First-principles data

With PET-OMAD-S (machine-learned potential), we obtain for the (111) facet of vacancy-ordered double perovskite cesium hexachlorostannate(IV) (d_slab = 11.9 Å) an E_surf of 0.1 J/m².
With PET-OMat-S (machine-learned potential), we obtain for the rock salt lanthanum monosulphide (001) surface (d_slab = 11.6 Å) an E_surf of 0.5 J/m².
With rigid-ion Morse (force field), we obtain for the (100) facet of ZrTiO4 (zirconium titanate) (space group Pmn21) (d_slab = 7.8 Å) an E_surf of 0.9 J/m².
Calculations on the (001) facet of AlPO4 (aluminum orthophosphate) (space group P21) (d_slab = 4.5 Å) with SevenNet-l3i5 (machine-learned potential) yield an E_surf of 0.4 J/m².
Calculations on the anti-CdCl2-type yttrium hypocarbide (11-20) surface (d_slab = 9.0 Å) with DFT-LDA (remark: doubtful: it includes the strain energy of another functional's geometry) yield an E_surf of 1.5 J/m².
Calculations on the C11b Cr2Al (100) surface (space group I4/mmm) (d_slab = 7.3 Å) with RPBE (remark: doubtful: it includes the strain energy of another functional's geometry) yield an E_surf of 2.7 J/m².
With r²SCAN, we obtain for the Ga2Al2P3As (010) surface (space group Cm) (d_slab = 5.9 Å) an E_surf of 1.0 J/m².
With GGA-PBEsol, we obtain for the Mo2Re (100) surface (space group Fmmm) (d_slab = 4.7 Å) an E_surf of 3.8 J/m².
With PET-OMAD-S (machine-learned potential), we obtain for the (010) surface of Hf2ZrCN2 (space group Imm2) (4.6 Å film) an E_surf of 1.6 J/m².
With DFT-LDA, we obtain for the (010) surface of K2NaAlAs2 (space group Ibam) (15.1 Å film) (remark: doubtful: it includes the strain energy of another functional's geometry) an E_surf of 0.2 J/m².
Calculations on the (100) surface of In2AlP3 (space group I-4m2) (4.1 Å film) with GGA-PBEsol yield an E_surf of 0.7 J/m².
Calculations on the o-hafnium dioxide (100) surface (space group Pca21) (d_slab = 10.4 Å) with GGA-PBEsol (remark: doubtful: a label or description may not fit the structure that was computed) yield an E_surf of 1.6 J/m².